DFT results

WGeSi in I4mm, #107; PBEsol; unit cell dimension a 3.257 Å; length of lattice vector c 8.012 Å
Mg<sub>3</sub>ZnTe<sub>4</sub> in P-43m, #215, Al<sub>Mg</sub>, 1/12 substitution; PBE; unit cell dimension a 6.433 Å; mean dopant–neighbour distance over the 4 closest atoms 2.734 Å; atomic volume change ΔΩ/Ω<sub>0</sub> 0.220 %